The reaction P=O + NH3 → P(NH2)-OH of one molecule with one P=O bond in BPSG with an atomic ratio B:P:Si = 3:2:14 (modeled as Si28B6P4O75) (at one 1.46 Å bond picked for a low product, with the attacked P bonded to 4 O, and the double bond's O to 1 P, in the product) was studied in r²SCAN+rVV10 (remark: the glass is a bond-switching model; other bonds change too), where its distance from the attacked P to the double bond's O equals 3.10 Å, its internuclear distance r between the attacked phosphorus and the nitrogen of the attacking molecule equals 1.61 angstrom, its distance of the transferred hydrogen atom from the molecule's nitrogen atom equals 2.93 angstrom and its distance from the double bond's O to the transferred H equals 0.97 Å.